DFT results

Within HSE06, interstitial hydrogen near the Al2O3/Ge(001) heterointerface (0.7 Å into the amorphous Al2O3 from interface 1, the upper (001) face of Ge against Al2O3, bonded to 1 O at charge +1, bonded to 1 O at charge -1) (remark: one site in one model; shallow levels aren't counted; includes a wider rearrangement of the stack; the H stays a proton, with its electrons on the stack's own atoms; its depth differs with its charge) is found to have an equilibrium trap charge state with EF at Ev of Ge of 1 e and a stable defect charge at the n-type limit of the Ge gap (EF = E_CBM) of -1 e.
Within TASK, a near-interface Ge dangling bond backed by three O, GeO2 on Ge(111) (5.9 Å deep in a-GeO2, measured from interface 2) (remark: one site in one model; shallow levels aren't counted; its depth differs with its charge) is found to have an equilibrium trap charge state with EF at Ev of Ge of 1 e and a stable defect charge at the n-type limit of the Ge gap (EF = E_CBM) of -1 e.